Calculated properties

1. AlInGa2P3As [Imm2]: HSE06@PBE computed electronic band gap 1.6 eV
2. nickel mercury oxide NiHgO4 [Amm2, no. 38]: rev-vdW-DF2 computed electronic band gap 0.0 eV
3. ordered Hf0.5Zr0.5O2 [P-4m2, no. 115]: GW (G0W0@LDA) computed electronic band gap 6.1 eV
4. scandium aluminum indium nitride Sc8AlInN10 [R-3m, no. 166]: DFT (LDA) computed electronic band gap 0.2 eV
5. lead calcium hafnium oxide PbCaHf2O6 [P4/mmm, no. 123]: DFT-PBEsol computed electronic band gap 3.2 eV
6. MgSiO3 [R3c], +3% uniaxial strain along [0001]: GW (G0W0@PBE) computed electronic band gap 7.2 eV [experimental value: unstrained MgSiO3 (enstatite, Pbca): band gap = 8.8 eV (300 K, normal-incidence specular reflectance)]
7. In3ScN4 [P3m1]: PBEsol0 computed electronic band gap 2.2 eV
8. lithium indium gallium sulfide Li3InGa2S6, ultrathin sheet: DFT-HSE06 computed electronic band gap 3.6 eV
9. HfO2 [P42/nmc], +2% biaxial strain in the (110) plane: HSE06@PBE computed electronic band gap 6.4 eV [experimental value: unstrained HfO2 (amorphous): band gap = 5.7 eV (electron energy loss spectroscopy)]
10. MgGeO2 [P4mm, no. 99]: LAK computed electronic band gap 1.9 eV
11. MgZnO2 [P3m1], -1% uniaxial strain along [0001]: HSE06@PBE computed electronic band gap 3.5 eV [experimental value: Mg0.5Zn0.5O (alloy): band gap = 4.5 eV (film, metastable solid solution)]
12. hexagonal close-packed Li, ε = +2% along [11-20], all other strain components zero: r2SCAN+rVV10 computed electronic band gap 0.0 eV [experimental value: unstrained Li (bcc, Im-3m): band gap = 0 eV (a metal, no gap)]